Compound, Space group, Functional, Result
AlYZn, P-6m2, DFT (r2SCAN), 11 component of the elastic stiffness tensor in Voigt notation 175 GPa; 12 component of the elastic stiffness tensor in Voigt notation 34.0 GPa; 13 component of the elastic stiffness tensor in Voigt notation 48.7 GPa; 33 component of the elastic stiffness tensor in Voigt notation 96.2 GPa; 44 component of the elastic stiffness tensor in Voigt notation 70.7 GPa
PSiZn, C2/m, DFT (r2SCAN), 44 component of the elastic stiffness tensor in Voigt notation 12.9 GPa; 55 component of the elastic stiffness tensor in Voigt notation 33.8 GPa; 66 component of the elastic stiffness tensor in Voigt notation 58.4 GPa; 15 component of the elastic stiffness tensor in Voigt notation 5.6 GPa; 25 component of the elastic stiffness tensor in Voigt notation -6.0 GPa; 35 component of the elastic stiffness tensor in Voigt notation 0.3 GPa
Na₅O₁₀P₃, C2/c, DFT (r2SCAN), 11 component of the elastic stiffness tensor in Voigt notation 77.1 GPa; 12 component of the elastic stiffness tensor in Voigt notation 37.8 GPa; 13 component of the elastic stiffness tensor in Voigt notation 30.7 GPa; 22 component of the elastic stiffness tensor in Voigt notation 76.7 GPa; 23 component of the elastic stiffness tensor in Voigt notation 22.2 GPa; 33 component of the elastic stiffness tensor in Voigt notation 109 GPa
C2H8Co2O8P2, P21/c, r2SCAN+rVV10, 44 component of the elastic stiffness tensor in Voigt notation 15.5 GPa; 55 component of the elastic stiffness tensor in Voigt notation 22.5 GPa; 66 component of the elastic stiffness tensor in Voigt notation 3.9 GPa; 15 component of the elastic stiffness tensor in Voigt notation 12.1 GPa; 25 component of the elastic stiffness tensor in Voigt notation 5.9 GPa; 35 component of the elastic stiffness tensor in Voigt notation 28.4 GPa
Al₂Pd₃Sr, P6/mmm, DFT (r2SCAN), 11 component of the elastic stiffness tensor in Voigt notation 167 GPa; 12 component of the elastic stiffness tensor in Voigt notation 63.3 GPa; 13 component of the elastic stiffness tensor in Voigt notation 77.7 GPa; 33 component of the elastic stiffness tensor in Voigt notation 213 GPa; 44 component of the elastic stiffness tensor in Voigt notation 52.5 GPa
C₇Cr₂Sc₅, Cmmm, DFT (r2SCAN), 11 component of the elastic stiffness tensor in Voigt notation 384 GPa; 12 component of the elastic stiffness tensor in Voigt notation 67.9 GPa; 13 component of the elastic stiffness tensor in Voigt notation 35.6 GPa; 22 component of the elastic stiffness tensor in Voigt notation 325 GPa; 23 component of the elastic stiffness tensor in Voigt notation 82.4 GPa; 33 component of the elastic stiffness tensor in Voigt notation 313 GPa
Ir3AuBi8, R-3, r2SCAN+rVV10, 15 component of the elastic stiffness tensor in Voigt notation 1.0 GPa
C₂₂H₁₈Ag₄N₄O₈, P-1, r2SCAN+rVV10, 11 component of the elastic stiffness tensor in Voigt notation 37.4 GPa; 12 component of the elastic stiffness tensor in Voigt notation 26.0 GPa; 13 component of the elastic stiffness tensor in Voigt notation 23.7 GPa; 22 component of the elastic stiffness tensor in Voigt notation 89.6 GPa; 23 component of the elastic stiffness tensor in Voigt notation 48.6 GPa; 33 component of the elastic stiffness tensor in Voigt notation 63.5 GPa
AgK₃, Fm-3m, DFT (r2SCAN), 11 component of the elastic stiffness tensor in Voigt notation 8.1 GPa; 12 component of the elastic stiffness tensor in Voigt notation 6.3 GPa; 44 component of the elastic stiffness tensor in Voigt notation 2.4 GPa
Nb₅PdPt₄, P4/mmm, DFT (r2SCAN), 11 component of the elastic stiffness tensor in Voigt notation 439 GPa; 12 component of the elastic stiffness tensor in Voigt notation 91.6 GPa; 13 component of the elastic stiffness tensor in Voigt notation 172 GPa; 33 component of the elastic stiffness tensor in Voigt notation 399 GPa; 44 component of the elastic stiffness tensor in Voigt notation 148 GPa; 66 component of the elastic stiffness tensor in Voigt notation 49.2 GPa
NiO₉Se₃Sr₂, P-1, r2SCAN+U, 45 component of the elastic stiffness tensor in Voigt notation -5.5 GPa; 46 component of the elastic stiffness tensor in Voigt notation -1.2 GPa; 56 component of the elastic stiffness tensor in Voigt notation -2.7 GPa
Ni₆P₄Sc, P-6m2, DFT (r2SCAN), 11 component of the elastic stiffness tensor in Voigt notation 284 GPa; 12 component of the elastic stiffness tensor in Voigt notation 146 GPa; 13 component of the elastic stiffness tensor in Voigt notation 136 GPa; 33 component of the elastic stiffness tensor in Voigt notation 298 GPa; 44 component of the elastic stiffness tensor in Voigt notation 66.4 GPa
C6H12CaO12S2, P-1, r2SCAN+rVV10, 45 component of the elastic stiffness tensor in Voigt notation -1.4 GPa; 46 component of the elastic stiffness tensor in Voigt notation 3.8 GPa; 56 component of the elastic stiffness tensor in Voigt notation -1.1 GPa
C₃₀H₄₆, P-1, r2SCAN+rVV10, 45 component of the elastic stiffness tensor in Voigt notation 0.2 GPa; 46 component of the elastic stiffness tensor in Voigt notation -2.0 GPa; 56 component of the elastic stiffness tensor in Voigt notation -0.9 GPa
C₂₄H₂₄MnN₆O₄, P-1, r2SCAN+rVV10, 11 component of the elastic stiffness tensor in Voigt notation 32.3 GPa; 12 component of the elastic stiffness tensor in Voigt notation 25.1 GPa; 13 component of the elastic stiffness tensor in Voigt notation 16.3 GPa; 22 component of the elastic stiffness tensor in Voigt notation 43.9 GPa; 23 component of the elastic stiffness tensor in Voigt notation 18.7 GPa; 33 component of the elastic stiffness tensor in Voigt notation 33.5 GPa
hexagonal InGaO3, P63/mmc, DFT (r2SCAN), 11 component of the elastic stiffness tensor in Voigt notation 298 GPa; 12 component of the elastic stiffness tensor in Voigt notation 162 GPa; 13 component of the elastic stiffness tensor in Voigt notation 141 GPa; 33 component of the elastic stiffness tensor in Voigt notation 297 GPa; 44 component of the elastic stiffness tensor in Voigt notation 102 GPa
ZnSbN, Cm, r2SCAN+rVV10, 11 component of the elastic stiffness tensor in Voigt notation 71.5 GPa; 12 component of the elastic stiffness tensor in Voigt notation 32.2 GPa; 13 component of the elastic stiffness tensor in Voigt notation 5.7 GPa; 22 component of the elastic stiffness tensor in Voigt notation 60.1 GPa; 23 component of the elastic stiffness tensor in Voigt notation 0.7 GPa; 33 component of the elastic stiffness tensor in Voigt notation 13.6 GPa
orthorhombic BaCl₂, -, r2SCAN+rVV10, 11 component of the elastic stiffness tensor in Voigt notation 50.0 GPa; 12 component of the elastic stiffness tensor in Voigt notation 26.8 GPa; 13 component of the elastic stiffness tensor in Voigt notation 25.0 GPa; 22 component of the elastic stiffness tensor in Voigt notation 52.0 GPa; 23 component of the elastic stiffness tensor in Voigt notation 29.9 GPa; 33 component of the elastic stiffness tensor in Voigt notation 65.9 GPa
Ga₈Rh₃Tm₃, Immm, DFT (r2SCAN), 44 component of the elastic stiffness tensor in Voigt notation 51.1 GPa; 55 component of the elastic stiffness tensor in Voigt notation 73.9 GPa; 66 component of the elastic stiffness tensor in Voigt notation 52.7 GPa
triclinic hilgardite (Ca₂B₅O₉Cl·H₂O), P1, DFT (r2SCAN), 11 component of the elastic stiffness tensor in Voigt notation 227 GPa; 12 component of the elastic stiffness tensor in Voigt notation 56.1 GPa; 13 component of the elastic stiffness tensor in Voigt notation 57.0 GPa; 22 component of the elastic stiffness tensor in Voigt notation 151 GPa; 23 component of the elastic stiffness tensor in Voigt notation 34.6 GPa; 33 component of the elastic stiffness tensor in Voigt notation 151 GPa
CoFe₇, Pmmm, DFT (r2SCAN), 11 component of the elastic stiffness tensor in Voigt notation 250 GPa; 12 component of the elastic stiffness tensor in Voigt notation 156 GPa; 13 component of the elastic stiffness tensor in Voigt notation 148 GPa; 22 component of the elastic stiffness tensor in Voigt notation 291 GPa; 23 component of the elastic stiffness tensor in Voigt notation 96.0 GPa; 33 component of the elastic stiffness tensor in Voigt notation 296 GPa
MnO₈P₂V, P1, r2SCAN+U, 44 component of the elastic stiffness tensor in Voigt notation 58.1 GPa; 55 component of the elastic stiffness tensor in Voigt notation 57.2 GPa; 66 component of the elastic stiffness tensor in Voigt notation 46.2 GPa; 14 component of the elastic stiffness tensor in Voigt notation -4.7 GPa; 15 component of the elastic stiffness tensor in Voigt notation 1.4 GPa; 16 component of the elastic stiffness tensor in Voigt notation 14.0 GPa
Ba₆Cu₃O₁₁Y, Cm, DFT (r2SCAN), 44 component of the elastic stiffness tensor in Voigt notation 33.4 GPa; 55 component of the elastic stiffness tensor in Voigt notation 45.6 GPa; 66 component of the elastic stiffness tensor in Voigt notation 32.4 GPa; 15 component of the elastic stiffness tensor in Voigt notation -9.2 GPa; 25 component of the elastic stiffness tensor in Voigt notation 2.9 GPa; 35 component of the elastic stiffness tensor in Voigt notation -8.0 GPa
Cu₄Sc₃Zn₂, C2/m, DFT (r2SCAN), 44 component of the elastic stiffness tensor in Voigt notation 25.9 GPa; 55 component of the elastic stiffness tensor in Voigt notation 34.7 GPa; 66 component of the elastic stiffness tensor in Voigt notation 33.2 GPa; 15 component of the elastic stiffness tensor in Voigt notation -21.1 GPa; 25 component of the elastic stiffness tensor in Voigt notation -14.0 GPa; 35 component of the elastic stiffness tensor in Voigt notation -16.2 GPa